Computed values

| formula | space group | functional | net magnetic moment [μB per atom] |
|---|---|---|---|
| Suzuki-type Na6MnCl8 | - | r2SCAN | 0.33 |
| monoclinic Co3Cu2 | C2/m | PBEsol | 0.95 |